{"formula": "Cd2Zn2S3Se", "sg": "Fmm2", "case": "neutral S vacancy (site 2 of 2), 32-atom cell", "xc": "DD-RSH-CAM", "computed largest Eg near the Fermi energy [eV]": 2.352, "computed electronic gap between occupied and empty levels [eV]": 2.352}